DFT results

With HSE06 ΔSCF on r2SCAN geometries, we obtain for a S–In defect pair (S_O–In_Hf) in m-hafnium dioxide (charge -1, on the O site with 3 Hf at 2.04 to 2.14 Å, atom: In with 5 O at 2.08 to 2.35 Å and 1 S at 2.32 Å, part of the defect) (remark: such values missed their lab check, which had only other elements) an In 3d core-level shift with respect to In_Hf in the -1 charge state of -0.06 eV.